Simulation summary

Q: What does DFT-r2SCAN give for RhPtPd2Ga2 in Pmc21?
A: The density of states within about 0.4 eV of the Fermi energy is 0.452 states/eV per atom.

Task: estimate the r2SCAN+rVV10 result for substitutional germanium on the silicon site (Ge_Si) (next to 4 Ni, 2 Rh and 4 Si) in NiRhSi2 in P4mm (1 of 16 replaced).
Answer: density of states within about 0.4 eV of the Fermi energy 0.362 states/eV per atom

Task: estimate the r2SCAN+SOC result for Er substituting for Nb in AlB2-type NbB2 in P6/mmm (1 in 8).
Answer: density of states within about 0.4 eV of the Fermi energy 0.322 states/eV per atom, net magnetic moment of the simulation cell (spin only) 2.565 μ_B, max. atomic spin moment ms 2.701 μ_B and maximum on-site orbital magnetic moment (absolute value) 0.867 μ_B

Task: estimate the OFR2 result for Ag2PdPt5 in Fmmm.
Answer: density of states within about 0.4 eV of the Fermi energy 1.122 states/eV per atom

Task: estimate the optB86b-vdW result for a neutral silicon monovacancy (V_Si) (site 6 of 11) in CGe4Si11 in Pm (32 atoms per supercell).
Answer: density of states within about 0.4 eV of the Fermi energy 0.148 states/eV per atom

Q: What does DFT-r2SCAN give for a neutral Hf vacancy (next to 6 Hf, 4 Ni and 5 Si) in Hf3PdNiSi3 in Amm2 (48-atom cell)?
A: The density of states within about 0.4 eV of the Fermi energy is 0.415 states/eV per atom.

Task: estimate the DFT-r2SCAN result for substitutional magnesium on the aluminum site (Mg_Al) in AlMn in Pm-3m (1 of 16 replaced).
Answer: density of states within about 0.4 eV of the Fermi energy 0.498 states/eV per atom, spin polarization near the Fermi level -37.85 %, net magnetic moment of the simulation cell (spin only) 52.7 μ_B and max. atomic spin moment ms 3.438 μ_B

Task: estimate the LAK result for YbPdPt4 in Cmmm.
Answer: density of states within about 0.4 eV of the Fermi energy 0.659 states/eV per atom

Q: What does optB88-vdW give for Si2Zr in C2/c?
A: The density of states within about 0.4 eV of the Fermi energy is 0.274 states/eV per atom.

Q: What does r2SCAN+D3(BJ) give for substitutional arsenic on the tantalum site (As_Ta) in 2H-S2Ta (1 of 8 replaced) (remark: doubtful: the cells may differ in a second way, such as a distortion that only some of them made, so their differences needn't come from the stated change)?
A: The density of states within about 0.4 eV of the Fermi energy is 0.444 states/eV per atom.

Task: estimate the DFT-r2SCAN result for GeSc2 in P4/nmm.
Answer: density of states within about 0.4 eV of the Fermi energy 0.693 states/eV per atom

Q: What does DFT-HSE06 give for a neutral platinum monovacancy (V_Pt) (7-fold site) in Al2Ca3Pt7 in C2/m (36 atoms per supercell)?
A: The density of states within about 0.4 eV of the Fermi energy is 0.317 states/eV per atom.